Computed values

formula  space group  case  theory  remark  result
rhombohedral OsCa3LiO6  R-3c, rhombohedral  -  r²SCAN  -  Li-site Vzz -0.022 ×10²¹ V/m²; magnitude of e²qQ/h at the Li site 0.021 MHz
rhombohedral Rh9CrWV  R3m, rhombohedral  -  r2SCAN + SOC  -  Cr orbital moment for magnetization along the c axis 0.013 Bohr magnetons; orbital magnetic moment of chromium with spins along the a axis 0.009 Bohr magnetons
trigonal PtIr2Rh2  P-3m1, trigonal  -  r²SCAN  -  Ir-site Vzz 1.28 ×10²¹ V/m²; electric field gradient asymmetry η at the iridium nucleus 0.00; magnitude of e²qQ/h at the Ir site 25.2 MHz; highest nuclear quadrupole resonance frequency of iridium 12.6 MHz; Pt-site Vzz 4.31 ×10²¹ V/m²; electric field gradient asymmetry η at the platinum nucleus 0.00
tetragonal Pt2Ti2Sr  I4/mmm, tetragonal  -  r²SCAN  -  Pt-site Vzz -23.0 ×10²¹ V/m²; electric field gradient asymmetry η at the platinum nucleus 0.00
Al2BaGe2O8 feldspar  -  germanium-on-aluminum antisite, site 8f at 0.08 0.13 0.53  r2SCAN with HSE06 band edges  -  free-to-bound emission linewidth at 300 K (hole capture in charge state -1) 0.82 eV
TiSnO4  I41md  interstitial Ti, in the growth that favours it most  r2SCAN with HSE06 band edges  further charges may be stable  defect formation energy at mid-gap -1.85 eV
rhombohedral Ta6ScCl18  R-3, rhombohedral  -  r²SCAN  -  formation energy from the elements -1.69 eV atom⁻¹
Mg2CdTe3  Cc  -  r2SCAN+rVV10  -  Te rms displacement from equilibrium along a, ⟨u_a²⟩^(1/2), at 298 K 0.131 Å; √⟨u_b²⟩ of Te at 298 K 0.130 Å; Te c-axis RMS displacement at 298 K 0.132 Å
monoclinic SrLi2K2F7  C2/m, monoclinic  -  r2SCAN shifted to the HSE06 gap  -  long-wavelength refractive index 2.81; real refractive index (589 nm) 1.33
hexagonal Co7V  P-6m2, hexagonal  -  r²SCAN  -  Pugh ratio (K/G) 2.13
orthorhombic AuPd2La  Pmma, orthorhombic  Au-197 Mossbauer data  r²SCAN  -  quadrupole splitting (QS) at the Au site -1.52 mm/s; Au-site Vzz -14.3 ×10²¹ V/m²; electric field gradient asymmetry η at the gold nucleus 0.05
NiAs-type TiSe  -  -  r2SCAN + SOC  -  magnetocrystalline anisotropy constant 0.24 MJ/m³; E_MAE 0.054 meV per magnetic atom
antimony (0001) deposited on B-terminated aluminium diboride-structured scandium diboride (11−21)  -  -  r2SCAN+rVV10  -  work of adhesion (limited to the metal's work of cohesion) 0.70 J/m²
orthorhombic HgCa3  Pnma, orthorhombic  -  r²SCAN  -  Hg-site Vzz 6.07 ×10²¹ V/m²; electric field gradient asymmetry η at the mercury nucleus 0.26; magnitude of e²qQ/h at the Hg site 56.8 MHz; highest nuclear quadrupole resonance frequency of mercury 28.7 MHz
orthorhombic CuLaO3  Ama2, orthorhombic  -  GW (G0W0@r2SCAN)  -  calculated band gap Eg 2.18 eV
cubic NiFeV6  Pm-3, cubic  -  r²SCAN  With all its spins parallel, the crystal lies 8.9 meV per spin above this order in r2SCAN, which is far more than in the model. So its spins don't follow the model, and none of these values can be relied on  mean spins by Hirshfeld partitioning (Fe) 1.43 μB
R-3m Ba3P2O8(0001) on P4/nmm BiOBr(001)  -  -  r2SCAN+rVV10 with HSE06 band edges  this method missed its lab check  Ec(Ba3P2O8) - Ec(BiOBr) 6.67 eV
zincblende CdS  -  interstitial titanium atom  DD-RSH-CAM  -  trap level Et − Ev (+4/+3) 0.36 eV; trap depth Ec − Et (+4/+3) 2.32 eV; trap level Et − Ev (+3/+2) 1.34 eV; trap depth Ec − Et (+3/+2) 1.34 eV
rhombohedral TaBa3NaO6  R-3c, rhombohedral  tantalum-on-sodium antisite, in the growth that favours it most  r2SCAN with HSE06 band edges  further charges may be stable  E_f(q = +1, EF = E_VBM) -1.66 eV
monoclinic MnCoSe4  P2/m, monoclinic  -  r2SCAN + SOC  -  orbital moment μL of Mn for b-axis magnetisation 0.026 Bohr magnetons; Mn orbital moment for magnetization along [−0.04 0 1] 0.025 Bohr magnetons
hexagonal Al3FeTa2  P6_3/mmc, hexagonal  -  r2SCAN + SOC  -  magnetocrystalline anisotropy constant -2.14 MJ/m³; E_MAE -1.2 meV per magnetic atom
monoclinic ThWO7Te  P2_1/c, monoclinic  -  r²SCAN  -  Th rms displacement from equilibrium along a, ⟨u_a²⟩^(1/2), at 298 K 0.060 Å; √⟨u_b²⟩ of Th at 298 K 0.075 Å; Th c-axis RMS displacement at 298 K 0.081 Å; W rms displacement from equilibrium along a, ⟨u_a²⟩^(1/2), at 298 K 0.076 Å; √⟨u_b²⟩ of W at 298 K 0.065 Å; W c-axis RMS displacement at 298 K 0.063 Å
ludwigite-type MgFe2O5B  -  -  r2SCAN+U shifted to the HSE06 gap  -  absorption coefficient at 589 nm from direct transitions 6.0 per μm
AlTaO4  C2/m  Cl on O's site, site 4i at 0.14 0 0.03, in the growth that favours it most  r2SCAN with HSE06 band edges  further charges may be stable  defect formation energy at mid-gap 0.65 eV
tetragonal BiPd9V2  P4/mmm, tetragonal  -  r2SCAN + SOC  -  V orbital moment for magnetization along the c axis 0.029 Bohr magnetons; Bi orbital moment for magnetization along the c axis 0.004 Bohr magnetons; orbital magnetic moment of bismuth with spins along the a axis 0.003 Bohr magnetons
orthorhombic Ga3PSe3  Pmn2_1, orthorhombic  -  r²SCAN  -  1D u_rms(Ga) at 0 K 0.044 Å; 1D u_rms(P) at 0 K 0.047 Å; 1D u_rms(Se) at 0 K 0.044 Å
VNi14Rh  Amm2  -  r2SCAN + SOC  -  orbital moment μL of Rh for b-axis magnetisation 0.027 Bohr magnetons; Rh orbital moment for magnetization along the c axis 0.025 Bohr magnetons
Na2CrPuS4  P2/m  -  r²SCAN  -  Cr-site Vzz -0.71 ×10²¹ V/m²; electric field gradient asymmetry η at the chromium nucleus 0.61; magnitude of e²qQ/h at the Cr site 2.56 MHz; highest nuclear quadrupole resonance frequency of chromium 1.36 MHz
Y2TiMnSi2  P-4m2  -  r2SCAN + SOC  -  magnetocrystalline anisotropy constant 0.23 MJ/m³; E_MAE 0.17 meV per magnetic atom; net spin magnetization 0.09 T
monoclinic ZrO2  P21/c  C on O's site next to Ga on Zr's site  HSE  some electrons of Ga_Zr(-3) may be the host's own  binding energy Eb (positive = bound) for Fermi energy at the conduction band edge 0.19 eV
orthorhombic RhNiFeV  Pmmm, orthorhombic  -  r2SCAN + SOC  -  magnetocrystalline anisotropy constant 0.71 MJ/m³; E_MAE 0.11 meV per magnetic atom; anisotropy field 4.2 T; magnetic hardness parameter 2.22; theoretical (BH)_max 36 kJ/m³
film of RuAl2 (111) on silica (101) [I-42d]  -  -  r2SCAN+rVV10  -  work of interfacial separation 1.10 J/m²; interface dipole -0.09 eV